a learned potential, harmonic, on a structure that the potential relaxed and DFT didn't gives KBaZrNbO6 (space group F-43m, no. 216) a frequency of the softest zone-centre optic mode with a machine-learning interatomic potential (negative when imaginary) of 108 cm-1, a highest zone-centre mode wavenumber from an ML force field neglecting LO/TO splitting of 865 cm-1, a lowest phonon frequency at cell-doubling wavevectors from a machine-learning potential (negative if imaginary) of 95 cm-1, an imaginary soft-mode frequency from an ML potential (most negative value, 0 if none) of 0 cm-1, a maximum phonon frequency (machine-learning potential) of 865 cm-1 and a mean phonon frequency ⟨ω⟩ (MLIP) of 305 cm-1.
PET-MAD, harmonic, on a structure that the potential relaxed and DFT didn't gives SrPdN (space group P4_2/mmc, no. 131) a frequency of the softest zone-centre optic mode with a machine-learning interatomic potential (negative when imaginary) of 86 cm-1, a highest zone-centre mode wavenumber from an ML force field neglecting LO/TO splitting of 749 cm-1, a lowest phonon frequency at cell-doubling wavevectors from a machine-learning potential (negative if imaginary) of 45 cm-1, an imaginary soft-mode frequency from an ML potential (most negative value, 0 if none) of 0 cm-1, a maximum phonon frequency (machine-learning potential) of 752 cm-1 and a mean phonon frequency ⟨ω⟩ (MLIP) of 250 cm-1.
a learned potential, harmonic, on a structure that the potential relaxed and DFT didn't predicts that SICl (space group C2/c, no. 15) has a frequency of the softest zone-centre optic mode with a machine-learning interatomic potential (negative when imaginary) of 6 cm-1, a highest zone-centre mode wavenumber from an ML force field neglecting LO/TO splitting of 534 cm-1, a lowest phonon frequency at cell-doubling wavevectors from a machine-learning potential (negative if imaginary) of -11 cm-1 and a maximum phonon frequency (machine-learning potential) of 536 cm-1.
a learned potential, harmonic, on a structure that the potential relaxed and DFT didn't predicts that CsKNa (space group P4/nmm, no. 129) has a frequency of the softest zone-centre optic mode with a machine-learning interatomic potential (negative when imaginary) of 15 cm-1, a highest zone-centre mode wavenumber from an ML force field neglecting LO/TO splitting of 132 cm-1, a lowest phonon frequency at cell-doubling wavevectors from a machine-learning potential (negative if imaginary) of -49 cm-1, an imaginary soft-mode frequency from an ML potential (most negative value, 0 if none) of -49 cm-1 and a maximum phonon frequency (machine-learning potential) of 132 cm-1.